Calculated properties

* dicobalt hexacarbonyl tert-butylacetylene adsorbed on bare GaN(10-10), coverage 0.55 per nm², intact: r2SCAN+rVV10 (remark: not checked against measurements; at best metastable, as a reacted form is lower in r2SCAN+rVV10) adsorbate binding energy E_b (more negative = stronger binding) -4.09 eV
* non-crystalline In-Zn oxide of metal composition In:Zn = 1:1, O atom (bonded to 3 In and 1 Zn at 2.05 to 2.31 Å), defect-free quenched configuration #7: LAK on r2SCAN geometries (remark: such values missed their lab check; a learned potential made the glass) C_Q(¹⁷O) -1.76 MHz
* reaction Co(iPr-dad)2(g) + Si2H6(g) → CoSi2(s) + 2 iPr-dad(g) + 3 H2(g), iPr-dad: 1,4-diisopropyl-1,4-diazabutadiene: ωB97M-V with measured sublimation enthalpies and rev-vdW-DF2's formation energy of the solid (remark: this method missed its lab check) reaction enthalpy ΔH at T = 298 K -1.49 eV
* non-crystalline In-Ga oxide of metal composition In:Ga = 1:5, In atom (neighbours O at 2.06, 2.08, 2.15, 2.18 and 2.23 Å; nearest metal Ga at 3.06 Å; 2.29 Å from the defect) at an O vacancy (charge +2; the missing O was bonded to 1 In and 2 Ga; nearest metals Ga at 2.1 Å, In at 2.3 Å, Ga at 3.1 Å, Ga at 3.5 Å and In at 3.6 Å): DFT (r2SCAN) (remark: not checked against measurements; a learned potential made the glass; without the cell's charged background, about 0.2 eV higher per unit of positive charge; with the core hole its sign may differ) initial-state In 1s core-level shift (CLS) from the mean In binding energy in the defect-free film 0.65 eV, defect-induced initial-state shift in the In 1s binding energy of the same atom 0.74 eV
* non-crystalline HfO2 carrying 6.7 OH per nm² of surface, Si atom (bonded to C and 3 Cl, and to O of the surface) of intact adsorbed SiMeCl3, at a coverage of 0.84/nm²: PBEsol ΔSCF on r2SCAN+rVV10 geometries (remark: not checked against measurements; one small patch, and a learned potential made the glass; at best metastable, as a reacted form is lower; a bond of the surface opens) core-level Si 2p3/2 binding-energy shift (relative to Si bonded to C and 3 Cl in gaseous SiMeCl3) -2.01 eV
* reaction TaH2Cp2* → TaH2(Cp)* + (Cp)* on N-terminated ε-TaN(10-11): RPBE//rev-vdW-DF2 (remark: this method puts whole depositions too far uphill; an adsorbate's ring lies on the surface, and has nearly left its metal) surface reaction energy ΔE, each adsorbate in its own cell -1.53 eV
* HCOOH adsorbed on Ru(0001) precovered with 0.6 cymene per nm², 1.59 nm² cell, cymene: p-cymene: rev-vdW-DF2 net Bader charge of the adsorbate -0.10 e, ΔΦ_ads -0.27 eV, highest unscaled harmonic adsorbate frequency ω_max 2987 cm-1
* Rh(100): SiH3OC(CF3)(CHC(CF3)(O))* -> SiH2OC(CF3)(CHC(CF3)(O))* + H*: RPBE//rev-vdW-DF2 (remark: it probably has a faster way to split; the saddle is mainly another motion than the bond's breaking) E_TS − E_IS, with the adsorbed reactant as initial state 0.17 eV, transition-state energy relative to the gas-phase reactant -0.23 eV